formula & space group & method & volume [Å³ per atom] \\
\hline
KCuPdF₆ & Pmmm & r²SCAN & 14.3 \\